We ran DD-RSH-CAM on Y on Ge's site in GeSi3 (P-4m2) (an ordered alloy) (remark: a further charge may be stable; this method missed its lab check) and found that its most positive stable charge state is 0.00 e and its minimum stable charge state is -1 e.